Computed values

NbCo₃Ni₃Al (Amm2), neutral antisite Ni on the Al sublattice, pure-element reservoirs, 32-atom supercell; DFT (PBEsol); formation energy 1.51 eV
Ba2NbN3 (C2/c), (001) surface, 6.6 Å film; r2SCAN meta-GGA; surface energy 0.73 J/m²